GFN1-xTB (tight binding) gives HfTi3O8 in Cmmm (+1.5% biaxial strain in the (100) plane) a direction-averaged hole mass mh (harmonic mean) of 0.811 m_e, an E(ε) − E(0) of 4.161 meV per atom and an average in-plane stress (tensile positive) of 4.420 GPa.
WC predicts that ZrSn3S8 in R-3m has a direction-averaged hole mass mh (harmonic mean) of 0.950 m_e.
DFT-PBE gives CdSnO3 in C2/m (-3% biaxial strain parallel to (001), zero out-of-plane strain) (remark: doubtful) a direction-averaged hole mass mh (harmonic mean) of 4.503 m_e.
PBE+D3 gives InAl2GaO6 in R3 ((0001) in-plane biaxial strain of +3%) (remark: doubtful) a direction-averaged hole mass mh (harmonic mean) of 2.547 m_e.
DFT-PBE predicts that a 2D sheet of InGaTe2 has a direction-averaged hole mass mh (harmonic mean) of 2.411 m_e.
DFT-PBE gives a 2D sheet of Pt3SSe5 (remark: doubtful) a direction-averaged hole mass mh (harmonic mean) of 0.828 m_e.
DFT-PBE predicts that Mg2PCl in R3m (remark: doubtful: the gap is so narrow that the bands may be inverted) has a direction-averaged hole mass mh (harmonic mean) of 0.353 m_e.
AM05 predicts that InGaO3 in R3c ((0001) in-plane biaxial strain of -1.5%) has a direction-averaged hole mass mh (harmonic mean) of 1.423 m_e, an E(ε) − E(0) of 6.052 meV per atom and an average in-plane stress (tensile positive) of -5.835 GPa.